DFT results

cadmium chloride (space group Fdd2, no. 43) by PBEsol -> harmonic average of the effective mass of holes over crystal directions 1.253 m_0
Sr4HgPb2 (space group R-3m), (11-20) surface, 8.5 Å film by PBEsol -> CBM depth below vacuum 3.02 eV
Y6RhZn (space group C2/m, no. 12), neutral zinc vacancy, 32-atom cell, μi = μi(pure element) by PET-OMat-S (machine-learned potential) -> E_f 0.73 eV
LaY2BiTe2 (space group C2/m, no. 12) by PBEsol -> theoretical energy gap 0.00 eV
SrMgGe (space group Pnma, no. 62), (100) face, 3.9 Å thick film by optPBE-vdW (remark: doubtful) -> work function Φ 3.21 eV
Ca3Sc2HfAs6 (space group C2/m), (010) surface, 11.8 Å film by optPBE-vdW -> CBM depth below vacuum 3.84 eV
Hf2Mo3Si4 (space group P2_1/c, no. 14), (010) face, 10.0 Å thick film by HSEsol -> N(E) within ~0.2 eV of EF 0.340 states/eV per atom
Ti2Pd2Sn (space group R-3m, no. 166), (10-11) face, 7.4 Å thick film by r2SCAN -> work function Φ 3.84 eV
MnPd14Ag (space group P4/mmm, no. 123), neutral boron interstitial, 32-atom cell, μi = μi(pure element) by PET-OMat-S (machine-learned potential) -> E_f -1.21 eV
InGa7Sb8 (space group Cm, no. 8) by r2SCAN -> unit-cell edge length a 7.570 angstrom, lattice parameter b 4.371 angstrom, cell length c 28.71 angstrom
Ba2HfMoO6 (space group Fm-3m, no. 225), substitutional cesium impurity at the barium site, 1 out of 8 by PBEsol -> N(E) within ~0.4 eV of EF 0.434 states/eV per atom, net spin magnetic moment per cell 0.000 Bohr magnetons, maximum local spin moment 0.000 Bohr magnetons
Ca4H6BrCl (space group C2/m, no. 12) by PBEsol -> compression modulus 47 GPa
barium aluminum niobate (space group P4/mmm, no. 123) by HSE06 -> theoretical largest Eg near the Fermi energy 1.610 eV, theoretical gap between the highest occupied and lowest unoccupied levels 1.610 eV
Li3SrTa4O12 (space group Im-3, no. 204), substitutional zinc impurity at the lithium site, 1 out of 6 by r²SCAN+D3(BJ)-ATM -> substitution energy E_sub 3.46 eV
delafossite copper aluminum oxide (space group R-3m, no. 166), substitutional selenium impurity at the aluminum site, 1 out of 7 by AM05 -> net spin magnetic moment per cell 1 Bohr magnetons, maximum local spin moment 0.502 Bohr magnetons
Pd3In (space group P6_3/mmc, no. 194), (0001) face, 11.3 Å thick film by HSE06 -> theoretical energy gap 0.00 eV